Simulation summary

## (101) surface of α-cristobalite SiO$_{2}$ with a single-silanol density of 4.9 nm⁻², etch step (*O)3SnF + HF(g) → (*O)2SnF2···*OH (HF adding across the Sn-O back bond; Sn in place of the reacting Si atom), A$_{cell}$ = 1.63 nm²
transition-state theory on HSE06-D3(BJ)//r2SCAN+rVV10 results
remark: r2SCAN+rVV10 missed its lab check on barriers
log10(r/s⁻¹) for barrier crossing per vacant site from the gas at 1 Torr and 250 °C: 4.5
log10(r/s⁻¹) for barrier crossing per vacant site from the gas at 1 Torr and 600 °C: 3.6

## amorphous InGaZnO4 of low density (4.75 g/cm³), In atom (bonded to 5 O at 2.05 to 2.60 Å), defect-free, quenched sample 7
DFT-r2SCAN results
remark: such values missed their lab check, which had only other elements; a learned potential made the glass
QCC C_Q for In-115: -138 MHz
asymmetry parameter η of the electric field gradient tensor: 0.29